DFT results

1. Cu_2 on Cl-terminated Si(100)-(2×1), one Cl per dimer atom, without surface reaction: r2SCAN+rVV10 (remark: this method missed its lab check; an atom lies within the surface; rests on an intact structure that is metastable against reacting with the surface) total energy difference, heaped or upright configuration minus flat-lying configuration -0.09 eV
2. Fe4/Ti(0001), without surface reaction: PBEsol (remark: the same calculation in r2SCAN+rVV10 missed its lab check; includes a change of the slab's own moment; the program warned about an electronic state; the slab's magnetism may be an artefact; its magnetic state differs between methods) total energy difference, heaped or upright configuration minus flat-lying configuration 1.94 eV
3. 3-atom Sb cluster on TiN(111) terminated by a complete NH layer at the positions of the next N layer, without surface reaction: r2SCAN+rVV10 (remark: this method missed its lab check; a lower flat form between the capping groups may have been missed; an idealized termination) total energy difference, heaped or upright configuration minus flat-lying configuration 0.17 eV
4. Au_2/NiAl(110) (clean surface), without surface reaction: r2SCAN+rVV10 (remark: this method missed its lab check) total energy difference, heaped or upright configuration minus flat-lying configuration 1.72 eV
5. Ni_5 cluster on β-Si₃N₄(10-10) with 4.5 NH₂ and 4.5 NH groups per nm², without surface reaction: r2SCAN+rVV10 (remark: this method missed its lab check; an atom lies within the surface; rests on an intact structure that is metastable against reacting with the surface; the flat form isn't level) total energy difference, heaped or upright configuration minus flat-lying configuration -1.02 eV
6. Rh_6/IrO₂(110) (clean surface), without surface reaction: r2SCAN+rVV10 (remark: this method missed its lab check; the thin slab distorts) total energy difference, heaped or upright configuration minus flat-lying configuration -0.13 eV
7. tin cluster of 6 atoms on Ru(0001) precovered with a complete H layer in fcc threefold hollows, without surface reaction: RPBE (remark: the same calculation in r2SCAN+rVV10 missed its lab check; a larger cell may hold a lower, longer shape; rests on an intact structure that is metastable against reacting with the surface) total energy difference, heaped or upright configuration minus flat-lying configuration 0.29 eV
8. Mg_6/RuO₂(110) (clean surface), without surface reaction: r2SCAN+rVV10 (remark: this method missed its lab check; a larger cell may hold a lower, longer shape; rests on an intact structure that is metastable against reacting with the surface; the slab's magnetism may be an artefact) total energy difference, heaped or upright configuration minus flat-lying configuration 1.99 eV
9. Zn_6/(2×1)-O/Mo(110) (θ_O = 0.5 ML, O at 3-fold hollow sites), without surface reaction: RPBE (remark: the same calculation in r2SCAN+rVV10 missed its lab check; a larger cell may hold a lower, longer shape; the flat form isn't level) total energy difference, heaped or upright configuration minus flat-lying configuration 0.11 eV
10. adsorbed 3-atom Ru cluster on hydroxylated monoclinic-phase HfO₂(-111) carrying 2.3 terminal and 2.3 bridging OH per nm², without surface reaction: rev-vdW-DF2 (remark: the same calculation in r2SCAN+rVV10 missed its lab check; rests on an intact structure that is metastable against reacting with the surface) total energy difference, heaped or upright configuration minus flat-lying configuration 0.10 eV
11. iridium cluster (2 atoms) on α-phase Al₂O₃(0001) (fluorinated, 15.3 μ-F per nm²), without surface reaction: PBEsol (remark: the same calculation in r2SCAN+rVV10 missed its lab check) total energy difference, heaped or upright configuration minus flat-lying configuration -0.17 eV
12. a 6-atom Re cluster on monolayer MoS2, unreacted with the surface: PBEsol (remark: the same calculation in r2SCAN+rVV10 missed its lab check) total energy difference, heaped or upright configuration minus flat-lying configuration -3.10 eV